{"compound": "amorphous In-Ga-Zn oxide (In:Ga:Zn = 1:2:1)", "system": "defect-free", "method": "HSE06 ΔSCF on r2SCAN geometries", "remark": "such values missed their lab check; a learned potential made the glass", "change in the mean binding-energy difference O 1s less Ga 2p (relative to crystalline β-Ga2O3, mean over 4 quenched samples) [eV]": -0.25, "change in the mean binding-energy difference O 1s less Ga 2p (relative to crystalline β-Ga2O3, lowest of 4 quenched samples) [eV]": -0.27, "change in the mean binding-energy difference O 1s less Ga 2p (relative to crystalline β-Ga2O3, highest of 4 quenched samples) [eV]": -0.21, "scatter (1σ) of the change in the mean binding-energy difference O 1s less Ga 2p (over 4 quenched samples) [eV]": 0.03, "change in the mean binding-energy difference O 1s less In 3d (relative to crystalline In2O3, mean over 4 quenched samples) [eV]": 0.12, "change in the mean binding-energy difference O 1s less In 3d (relative to crystalline In2O3, lowest of 4 quenched samples) [eV]": 0.04}